Computed values

Q: What does DFT-r2SCAN give for the (100) surface of HfTiO4 (Cmmm) (ending in O over HfTiO2, from the bulk band edges)?
A: The conduction band minimum below the vacuum level is 5.36 eV.

Measurements on MnO2 (β, P42/mnm) find an electron affinity of 5.29 eV (pyrolytic, high vacuum after heat treatment).
Q: What does DFT-HSE06 give for a gamma-MnO2(001) slab (C2/m) (top layer O, then Mn, from the bulk band edges)?
A: The conduction band minimum below the vacuum level is 6.42 eV.

Q: What does DFT-r2SCAN give for a pyroxene ZnCaGe2O6(11-1) slab (top layer Ge, then O, from the bulk band edges)?
A: The conduction band minimum below the vacuum level is 3.87 eV.

Q: What does DFT-HSE06 give for a La2Se2S(010) slab (Cmc2_1) (top layer Se, then La, from the bulk band edges)?
A: The conduction band minimum below the vacuum level is 4.57 eV.

Q: What does DFT-HSE06 give for a SnPbTe2(110) slab (P4/mmm) (top layer SnPbTe2, then SnPbTe2, from the bulk band edges)?
A: The conduction band minimum below the vacuum level is 3.83 eV.

Q: What does DFT-r2SCAN give for the (110) surface of tetragonal PbTiO3 (P4mm) (ending in half a plane of O over PbTiO, from the bulk band edges)?
A: The conduction band minimum below the vacuum level is 3.91 eV.

Task: estimate the DFT-r2SCAN result for a Dy2O2CN2(10-10) slab (P-3m1) (top layer a half-occupied layer of CN2, then DyO, from the bulk band edges) (remark: 4f levels left out).
Answer: conduction band minimum below the vacuum level 1.66 eV

Q: What does DFT-HSE06 give for a NiMgBaF6(10-12) slab (P-31c) (top layer 4 F, then MgNi, from the bulk band edges)?
A: The conduction band minimum below the vacuum level is 1.53 eV.